Simulation summary

- HgAlPSe in Pca2₁, orthorhombic: r2SCAN+rVV10 total magnetic moment per atom 0.00 μB per atom